Simulation summary

a-InGaZnO4 with interstitial O (at a site where it rests at charge 0 as a peroxide ion, with O bonded to Ga at 1.94 Å, Ga at 2.32 Å, and O bonded to Ga at 1.89 Å, Zn at 2.27 Å, Zn at 2.36 Å) was studied in r²SCAN (remark: a learned potential made the glass; not checked against measurements, and a related check on crystals missed; the RPA puts such levels lower in energy; one site in one model), where its (0/2−) transition level below the conduction band equals 0.94 eV.